First-principles data

| Formula | System | Method | Remark | Shortest bond from adsorbate F to surface Cl [Å] |
|---|---|---|---|---|
| atomic F adsorbed on α-cristobalite SiO2(101) with 4.9 Cl per nm² | surface concentration 0.61E14 cm-2 | r2SCAN+rVV10 | at best metastable, as a reacted form is lower in r2SCAN+rVV10 | 2.19 |